Compound  Symmetry  System  Method  Surface energy [J/m²]
Ti4MoTe4  I4/m  (210) surface  PBEsol  0.6